First-principles data

Hg2Zn3S2Te3 in R3m, -0.5% biaxial strain in the (10-10) plane; r2SCAN; out-of-plane strain normal to (10-10): 0.522 %
Pb4SnSTe4 in R-3m, -1% biaxial strain in the (10-10) plane; HSE06; out-of-plane strain normal to (10-10): 0.894 %
Al2CO in R-3m, +1.5% biaxial strain in the (10-10) plane; r2SCAN; out-of-plane strain normal to (10-10): -0.714 %
Ti6SeO5 in P-62m, +2% biaxial strain in the (10-10) plane; r2SCAN; out-of-plane strain normal to (10-10): -1.246 %